{"formula": "tetragonal NiScON", "sg": "P4/mmm", "xc": "DFT (r2SCAN)", "upper limit of the phonon spectrum [cm⁻¹]": 682, "highest LO phonon frequency at Γ [cm⁻¹]": 657, "phonon band centre [cm⁻¹]": 338, "Debye temp. (from avg. phonon frequency) [K]": 649, "largest gap in the phonon spectrum [cm⁻¹]": 0, "phonon zero-point energy E_ZP [meV/atom]": 62.9}
{"formula": "hexagonal Ca₆MnN₅", "sg": "P6₃/mcm", "xc": "DFT (r2SCAN)", "upper limit of the phonon spectrum [cm⁻¹]": 774, "highest LO phonon frequency at Γ [cm⁻¹]": 774, "phonon band centre [cm⁻¹]": 296, "Debye temp. (from avg. phonon frequency) [K]": 568, "largest gap in the phonon spectrum [cm⁻¹]": 167, "phonon zero-point energy E_ZP [meV/atom]": 55.1}
{"formula": "orthorhombic BaAgScTe₃", "sg": "Cmcm", "xc": "r2SCAN+rVV10", "upper limit of the phonon spectrum [cm⁻¹]": 220, "highest LO phonon frequency at Γ [cm⁻¹]": 220, "phonon band centre [cm⁻¹]": 102, "Debye temp. (from avg. phonon frequency) [K]": 196, "largest gap in the phonon spectrum [cm⁻¹]": 0, "phonon zero-point energy E_ZP [meV/atom]": 19.0}
{"formula": "monoclinic Sn₃GeO₅", "sg": "P2₁", "xc": "DFT (r2SCAN)", "upper limit of the phonon spectrum [cm⁻¹]": 760, "highest LO phonon frequency at Γ [cm⁻¹]": 760, "phonon band centre [cm⁻¹]": 295, "Debye temp. (from avg. phonon frequency) [K]": 565, "largest gap in the phonon spectrum [cm⁻¹]": 56, "phonon zero-point energy E_ZP [meV/atom]": 54.8}
{"formula": "monoclinic Sc₂(SeO₃)₂(SeO₄)", "sg": "P2₁/c", "xc": "DFT (r2SCAN)", "upper limit of the phonon spectrum [cm⁻¹]": 975, "highest LO phonon frequency at Γ [cm⁻¹]": 975, "phonon band centre [cm⁻¹]": 387, "Debye temp. (from avg. phonon frequency) [K]": 743, "largest gap in the phonon spectrum [cm⁻¹]": 78, "phonon zero-point energy E_ZP [meV/atom]": 72.0}
{"formula": "orthorhombic Ag₂SnTeS₂", "sg": "Cmc2₁", "xc": "r2SCAN+rVV10", "upper limit of the phonon spectrum [cm⁻¹]": 372, "highest LO phonon frequency at Γ [cm⁻¹]": 372, "phonon band centre [cm⁻¹]": 142, "Debye temp. (from avg. phonon frequency) [K]": 272, "largest gap in the phonon spectrum [cm⁻¹]": 82, "phonon zero-point energy E_ZP [meV/atom]": 26.4}
{"formula": "hexagonal Ba₃CrN₃", "sg": "P6₃/m", "xc": "DFT (r2SCAN)", "remark": "may be too low, without LO-TO splitting", "upper limit of the phonon spectrum [cm⁻¹]": 851}
{"formula": "L12 ScAl3", "sg": "Pm-3m", "xc": "DFT (r2SCAN)", "upper limit of the phonon spectrum [cm⁻¹]": 352, "phonon band centre [cm⁻¹]": 249, "Debye temp. (from avg. phonon frequency) [K]": 478, "largest gap in the phonon spectrum [cm⁻¹]": 0, "phonon zero-point energy E_ZP [meV/atom]": 46.3, "constant-volume specific heat (Cv, 298 K) [J/g·K]": 0.700}
{"formula": "Heusler Rh₂CuSn", "xc": "DFT (r2SCAN)", "upper limit of the phonon spectrum [cm⁻¹]": 238, "phonon band centre [cm⁻¹]": 158, "Debye temp. (from avg. phonon frequency) [K]": 302, "largest gap in the phonon spectrum [cm⁻¹]": 0, "phonon zero-point energy E_ZP [meV/atom]": 29.3, "constant-volume specific heat (Cv, 298 K) [J/g·K]": 0.244}
{"formula": "C3H3F3NNaO3S", "sg": "Pnma", "xc": "r2SCAN+rVV10", "upper limit of the phonon spectrum [cm⁻¹]": 3152, "phonon band centre [cm⁻¹]": 750, "Debye temp. (from avg. phonon frequency) [K]": 1438, "largest gap in the phonon spectrum [cm⁻¹]": 856, "phonon zero-point energy E_ZP [meV/atom]": 139.4, "constant-volume specific heat (Cv, 298 K) [J/g·K]": 1.00}
{"formula": "orthorhombic ZrSi₂", "sg": "Cmcm", "xc": "DFT (r2SCAN)", "upper limit of the phonon spectrum [cm⁻¹]": 455, "phonon band centre [cm⁻¹]": 257, "Debye temp. (from avg. phonon frequency) [K]": 494, "largest gap in the phonon spectrum [cm⁻¹]": 0, "phonon zero-point energy E_ZP [meV/atom]": 47.9, "constant-volume specific heat (Cv, 298 K) [J/g·K]": 0.443, "lab value": "Debye temperature = 678 K"}
{"formula": "monoclinic Rb₂(H₃PO₄)(SeO₄)", "sg": "Pc", "xc": "DFT (r2SCAN)", "upper limit of the phonon spectrum [cm⁻¹]": 2778, "highest LO phonon frequency at Γ [cm⁻¹]": 2778, "phonon band centre [cm⁻¹]": 624, "Debye temp. (from avg. phonon frequency) [K]": 1197, "largest gap in the phonon spectrum [cm⁻¹]": 1069, "phonon zero-point energy E_ZP [meV/atom]": 116.1}